Calculated properties

TiPdPb [F-43m]
functional: DFT-LDA
lowest Γ-point phonon frequency excluding acoustic modes (imaginary reported as negative): 170.8 1/cm
optical anisotropy Δn (n_e − n_o): 0.000

NbNiSn [F-43m], pressure: 3 GPa
functional: DFT-LDA
lowest Γ-point phonon frequency excluding acoustic modes (imaginary reported as negative): 206.3 1/cm

Pb4CdS3Se2 [I4mm]
functional: DFT (PBEsol)
lowest Γ-point phonon frequency excluding acoustic modes (imaginary reported as negative): 10.24 1/cm

SrThF6 [Fm-3m]
functional: PET-MAD-S 1.6 (machine-learned potential)
lowest Γ-point phonon frequency excluding acoustic modes (imaginary reported as negative): -67.43 1/cm